DFT results

crystal, system, method, result
gaseous Ca(acnac)2, acnac: 4-methylamino-3-penten-2-onato, PBE0-D3(BJ), Ca-N distance (centre to ligand) 2.346 Å; Ca-O distance (centre to ligand) 2.192 Å; intrinsic atomic orbital charge on the central Ca 1.79 e; Bader charge on the central Ca 1.62 e
gaseous Ca(NEt2)2, -, PBE0-D3(BJ), Ca-N distance (centre to ligand) 2.188 Å; intrinsic atomic orbital charge on the central Ca 1.81 e; Bader charge on the central Ca 1.56 e
gaseous Ca(NMe2)2, -, PBE0-D3(BJ), Ca-N distance (centre to ligand) 2.145 Å; intrinsic atomic orbital charge on the central Ca 1.87 e; Bader charge on the central Ca 1.55 e